Q: What does HSEsol give for PdPbI6 (space group R-3m)?
A: The computed VBM–CBM gap is 0.0 eV.

Q: What does HSE03 give for Tl2PbMo2O8 (space group R-3m)?
A: The computed VBM–CBM gap is 4.1 eV.

Q: What does hybrid DFT (HSE06) give for ordered Sn0.5Ge0.5Se0.125S0.125Te0.75 (space group Pm)?
A: The computed VBM–CBM gap is 0.6 eV.

Task: estimate the TPSSh result for Cd5Hg3S8 (space group P3m1) (P3m1 order with 25% unlike pairs).
Answer: computed VBM–CBM gap 1.1 eV